Simulation summary

r²SCAN gives Cu3O4 (space group P2_1/c) a volume of 10.1 Å^3/atom.

r²SCAN predicts that RbZnP3O9 (space group R3) has a volume of 15.5 Å^3/atom.

r²SCAN predicts that EuGeSi (space group I4_1md) has a volume of 22.2 Å^3/atom.

r²SCAN predicts that SrSiOS2 (space group P2_1) has a volume of 24.0 Å^3/atom.